[rev-vdW-DF2] subsurface interstitial O under the N-terminated ε-TaN(10-11) surface, the most weakly bound atom of an adsorbed layer of 9.5 O atoms/nm² (8 per cell), with the others left on the surface, most stable site up to 2.15 Å deep (remark: the layer reconstructs the surface, and other reconstructions may be lower; a whole plane shifted sideways, so it may depend on the slab's size): height of O above the clean surface's top atoms = -1.71 Å, distance from O to the nearest Ta = 2.13 Å, distance from O to the nearest N = 2.56 Å, distance from O to the nearest other O of the layer = 2.69 Å, Bader charge of O = -1.23 e
[rev-vdW-DF2] the transition state for diffusion of O into the Ir(100) surface, 1.7 O atoms/nm², between its most stable site up to 2.15 Å deep and that 2.15 to 4.3 Å deep (remark: the real surface reconstructs, unlike this one; the saddle leads to a state with a displaced host atom): height of O above the clean surface's top atoms = -1.16 Å, distance from O to the nearest Ir = 1.98 Å, Bader charge of O = -0.79 e